DFT results

vdW-DF2 gives NbScS4 [P2/c, No. 13] a calculated energy band gap of 0.47 eV.
DFT-PBEsol predicts that Cs2Sr2AsSb [P4mm] (remark: doubtful) has an average ε∞ of 6.390 and a directionally averaged long-wavelength refractive index of 2.528.
hybrid DFT (HSE06) gives AlInCu2Te4 [I-4, No. 82] a unit-cell edge length a of 6.160 Å, a lattice parameter c of 12.27 Å, a density of 5.558 g cm⁻³, a mean nearest-neighbor separation of 2.635 Å and an average distance from Cu to its 4 nearest neighbors of 2.612 Å.
DFT-PBEsol gives Ga2Zn2YSr [P-3m1, No. 164] a lowest zone-centre optic mode frequency (negative when imaginary) of 83.94 cm⁻¹.
DFT-PBEsol predicts that CuSr2LiSb2 [P-6m2, No. 187] has an elastic stiffness c33 of 58.54 GPa, an elastic stiffness c44 of 32.56 GPa, a Poisson's ratio (Voigt–Reuss–Hill average) of 0.200, a polycrystalline P-wave velocity of 4.144 km/s, a transverse wave speed cT in a polycrystalline solid of 2.538 km/s and a Debye temperature derived from elastic moduli of 281.4 K.
DFT-PBEsol predicts that Cd2HgZn2S5 [R3m] has an average electron effective mass of 0.10 m_e.
hybrid DFT (HSE06) gives RuCoNiAl3 [P4mm] (-2% biaxial strain in the (110) plane) a calculated energy band gap of 0.00 eV.
DFT (r2SCAN) predicts that SnCs2Cl2I2 [I4/mmm, No. 139] (-0.8% equibiaxial strain in (100)) has an atomic volume of 42.5 A^3/atom.